Calculated properties

| Formula | Symmetry | Functional | m_h* (Fröhlich model) [m_e] | Fröhlich effective mass for electrons [m_e] |
|---|---|---|---|---|
| Sr6YAl(BO3)6 | R-3 | r²SCAN | 16 | 0.52 |
| larnite (Ca2SiO4) | - | r²SCAN | 10 | 0.52 |
| wurtzite CdSe | P63mc, hexagonal | r²SCAN | 0.75 | 0.10 |
| 3R delafossite YCuO2 | - | r²SCAN | 4.3 | 0.76 |
| zinc-blende CdTe | F-43m | r²SCAN | 0.54 | 0.093 |
| Tb2SnS5 | Pbam, orthorhombic | r²SCAN | 0.91 | 0.24 |
| YAP (YAlO3) | - | r²SCAN | 2.1 | 2.1 |
| SrB2Se6 | Cmc21, orthorhombic | r²SCAN | 2.2 | 0.97 |
| PbTi2O5 | Pmmn | r²SCAN | 1.6 | 2.2 |
| tetragonal SrTiO3 | I4/mcm | r²SCAN | 2.0 | 0.87 |
| ordered Ge0.125Si0.875 | P-43m, cubic | r²SCAN | 0.36 | 0.31 |
| Cu2BeSiS4 | I-42m, tetragonal | r²SCAN | 0.86 | 0.62 |
| α-SrSiO3 | C2/c | r²SCAN | 11 | 0.47 |